Calculated properties

Q: What does r²SCAN + SOC + a Boltzmann size-effect model give for CaF2-type PtGa$_{2}$ (orientation-averaged, single crystal, diffuse surface scattering (p = 0)) (remark: not checked against measurements; its bulk resistivity comes from a calculation that missed its lab check; the phonons aren't converged)?
A: The thin-film resistivity at 295 K (5 nm thick) is 19.7 μΩ cm, the thin-film resistivity at 295 K (10 nm thick) is 15.6 μΩ cm, the thin-film resistivity at 295 K (20 nm thick) is 13.5 μΩ cm and the thin-film resistivity at 295 K (50 nm thick) is 12.3 μΩ cm.

Task: estimate the r2SCAN result for V_O with 2 added F near the a-HfO$_{2}$/a-InGaZn$_{4}$O$_{7}$ interface (z = 1.8 Å into amorphous HfO$_{2}$, with z = 0 at interface 1) (remark: one site in one model; the defect moves or rebonds away from this site; a lower structure may be missing; not checked against measurements).
Answer: binding energy (positive if bound) relative to 2 separate atoms of interstitial F 4.1 Å into the amorphous HfO2 (Fermi level at the VBM of amorphous InGaZn4O7) -2.17 eV, binding energy (positive if bound) relative to 2 separate atoms of interstitial F 4.1 Å into the amorphous HfO2 (Fermi level at mid-gap of amorphous InGaZn4O7) 0.10 eV and binding energy (positive if bound) relative to 2 separate atoms of interstitial F 4.1 Å into the amorphous HfO2 (Fermi level at the CBM of amorphous InGaZn4O7) 0.10 eV

Q: What does r²SCAN+rVV10//rev-vdW-DF2 give for CO2 adsorbed on Rh(111) (remark: the same calculation in rev-vdW-DF2 missed its lab check on binding energies; the slab's lower magnetic state isn't used)?
A: The harmonic free energy of adsorption at 10 Pa (200 °C) is 0.67 eV, the harmonic free energy of adsorption at 10 Pa (300 °C) is 0.86 eV and the harmonic free energy of adsorption at 10 Pa (400 °C) is 1.04 eV.

Task: estimate the PBEsol + defect scattering theory result for an O$_{i}$ center in Ti$_{5}$Si$_{3}$ in #193 (remark: not checked against measurements; only the initial slope, as a whole at.% may add far less; may not be converged with the cell's size).
Answer: residual resistivity in the dilute limit (averaged over directions) 12.6 μΩ cm per at.%